Computed values

1. Ag6Cl14Mn3 (space group P3): r2SCAN+U magnetization 0.27 T, spin polarization at the Fermi level 79 %
2. LiOPuSe (space group P4/nmm): r²SCAN magnetization 0.82 T
3. MnFeSb6 (space group C2/m): r2SCAN+rVV10 magnetization 0.18 T
4. FeMn2Nb3 (space group P4/mmm): r²SCAN magnetization 0.15 T, spin polarization at the Fermi level 52 %
5. CuTe4V2 (space group Pm): r²SCAN magnetization 0.24 T, spin polarization at the Fermi level 41 %
6. Ca2La3Sb3 (space group P63/mcm): r2SCAN+rVV10 magnetization 0.076 T, spin polarization at the Fermi level 40 %
7. AgPd3O6 (space group Cmmm): r²SCAN magnetization 0.083 T, spin polarization at the Fermi level -18 %
8. AgMn4Se8Zn (space group F-43m): r²SCAN magnetization 0.57 T, spin polarization at the Fermi level 100 %
9. AuCs4F (space group Cmcm): r²SCAN magnetization 0.017 T, spin polarization at the Fermi level 38 %
10. BrCl3Cu3 (space group P6_3/m): r2SCAN+U+rVV10 magnetization 0.022 T, spin polarization at the Fermi level -15 %
11. Cs4U3NpS12 (space group Im-3m): r2SCAN+rVV10 magnetization 0.020 T
12. Ba4RhO6 (space group I4/mmm): r²SCAN magnetization 0.065 T, spin polarization at the Fermi level -83 %
13. CaF8Li2Pu (space group I-4): r²SCAN magnetization 0.32 T
14. Co3Ir4Rh2 (space group C2/m): r²SCAN magnetization 0.72 T, spin polarization at the Fermi level -21 %
15. Ga2NiPd5 (space group Pbam): r²SCAN magnetization 0.14 T, spin polarization at the Fermi level -48 %
16. EuNi2 (space group Fd-3m): r²SCAN magnetization 1.67 T, spin polarization at the Fermi level 45 %
17. V2MnRu5 (space group I4/mmm): r²SCAN magnetization 0.33 T, spin polarization at the Fermi level -14 %
18. Fe7Mn2 (space group P-3m1): r²SCAN magnetization 2.71 T, spin polarization at the Fermi level -64 %
19. Fe4MnSi2V (space group R-3m): r²SCAN magnetization 0.54 T, spin polarization at the Fermi level 100 %
20. In4MnSe8Sn (space group R3m): r2SCAN+rVV10 magnetization 0.16 T, spin polarization at the Fermi level 59 %
21. AgBr6LiPu (space group P-31c): r2SCAN+U magnetization 0.18 T
22. GaSY3 (space group Cmcm): r2SCAN+rVV10 magnetization 0.052 T, spin polarization at the Fermi level 20 %
23. Rb2RuCl6 (space group Fm-3m): r2SCAN+rVV10 magnetization 0.099 T
24. Cs5PuO6 (space group C2/m): r²SCAN magnetization 0.041 T